{"formula": "monolayer H-MoTe2 on a polar monolayer of CuGaP2Se6", "case": "√3×√3 on 1×1 cells, rotated by 30°, the polar layer strained to fit, the polar layer's dipole towards H-MoTe2, which lies on its side with the Cu", "xc": "optB86b-vdW", "remark": "not checked against measurements; the polarity is only the starting one, as the polar layer doesn't keep both; sensitive to the choice of valence shells", "Eb [meV/Å^2]": 24.54, "perpendicular distance between facing atomic planes of neighbouring layers [angstrom]": 3.330}
{"formula": "bilayer of one GaSe-type AlSe layer on one polar α-In2Se3-type Ga2Se3 layer", "case": "supercell of 1×1 on 1×1, strained polar layer, polarization toward the GaSe-type AlSe that contacts its fourfold-coordinated face", "xc": "rev-vdW-DF2", "remark": "not checked against measurements; sensitive to the choice of valence shells", "Eb [meV/Å^2]": 16.23, "perpendicular distance between facing atomic planes of neighbouring layers [angstrom]": 3.240}
{"formula": "a parallel bilayer of GaSe-type AlSe on GaSe sliding from AbbA BccB to AbbA CaaC stacking", "case": "sites lettered from the bottom, anions in capitals, strained to a common lattice", "xc": "DFT-LDA", "remark": "not checked against measurements; the LDA lacks long-range dispersion", "interlayer binding energy (in AbbA CaaC stacking) [meV/Å²]": 8.57}
{"formula": "HfSSe(S-Hf-Se)/SnS2 on sliding AbC AcB → AbC BaC, HfSSe on top and its atoms listed from the bottom", "case": "anion positions in capital letters, lowest plane first, strained to remove the lattice mismatch", "xc": "DFT-LDA", "remark": "not checked against measurements; the LDA lacks long-range dispersion", "binding energy between the layers in the AbC BaC stacking [meV/Å^2]": 11.34}
{"formula": "monolayer GaSe on a polar monolayer of α-In2Se3-type Al2Se3", "case": "1×1 on 1×1 cells, the polar layer strained to fit, the polar layer's dipole away from GaSe, which lies on its sixfold side", "xc": "rev-vdW-DF2", "remark": "not checked against measurements; sensitive to the choice of valence shells", "Eb [meV/Å^2]": 16.66, "perpendicular distance between facing atomic planes of neighbouring layers [angstrom]": 3.170}
{"formula": "a bilayer of GaSe-type GaInS2 (S-In-Ga-S from the bottom) on HfSe2 sliding from AbC AbbA to AbC BccB stacking", "case": "sites lettered from the bottom, anions in capitals, strained to a common lattice", "xc": "r²SCAN+rVV10", "remark": "not checked against measurements", "interlayer binding energy (in AbC AbbA stacking) [meV/Å²]": 16.36, "activation energy for interlayer sliding from AbC AbbA stacking [meV per unit cell]": 19.19, "sliding barrier normalized by interface area, starting from AbC AbbA stacking [meV/Å^2]": 1.594, "ΔEs per unit cell, starting from AbC BccB stacking [meV per unit cell]": 9.26}
{"formula": "5L MoS2 (AbA CaC AcA CbC BcB)", "case": "sites labeled bottom to top, uppercase for anions and lowercase for cations", "xc": "optB86b-vdW", "remark": "not checked against measurements; this method probably binds layers somewhat too strongly", "interlayer binding energy per van der Waals gap [meV/Å^2]": 25.28}
{"formula": "WSe2 6-layer stack, stacking order AbA CaC AbA CaC AbA BcB (bottom to top)", "case": "sites labeled bottom to top, uppercase for anions and lowercase for cations", "xc": "rev-vdW-DF2", "remark": "not checked against measurements; sensitive to the choice of valence shells", "interlayer binding energy per van der Waals gap [meV/Å^2]": 22.49}